First-principles data

- SbSiTe3 (R-3), temperature: 300, carriers: holes, doping: 19: r²SCAN mobility of holes at 300 K by AMSET along the second-best axis 25 cm²/(V s), share of polar phonons in the pure crystal's scattering of holes at 300 K 91 %, rate at which polar phonons scatter holes in the pure crystal at 300 K 74.8 per ps, mobility with 10¹⁹ holes per cm³ at 300 K by AMSET 53 cm²/(V s), conductivity with 10¹⁹ holes per cm³ at 300 K by AMSET 85 S/cm, holes' deformation potential 3.2 eV
- Ge$_3$Si (P$\bar{4}$m2), temperature: 300, carriers: holes, doping: 19: r²SCAN mobility of holes at 300 K by AMSET along the second-best axis 4695 cm²/(V s), share of polar phonons in the pure crystal's scattering of holes at 300 K 0.00 %, rate at which polar phonons scatter holes in the pure crystal at 300 K 0 per ps, mobility with 10¹⁹ holes per cm³ at 300 K by AMSET 418 cm²/(V s), conductivity with 10¹⁹ holes per cm³ at 300 K by AMSET 670 S/cm, peak power factor with holes at 300 K by AMSET along the best axis 52.3 μW/(cm K²)
- gallium aluminum antimonide GaAlSb$_2$ (R3m), temperature: 300, carriers: holes, doping: 19: r²SCAN mobility of holes at 300 K by AMSET along the second-best axis 715 cm²/(V s), share of polar phonons in the pure crystal's scattering of holes at 300 K 76 %, rate at which polar phonons scatter holes in the pure crystal at 300 K 6.0 per ps, mobility with 10¹⁹ holes per cm³ at 300 K by AMSET 318 cm²/(V s), conductivity with 10¹⁹ holes per cm³ at 300 K by AMSET 510 S/cm, peak power factor with holes at 300 K by AMSET along the best axis 34.5 μW/(cm K²)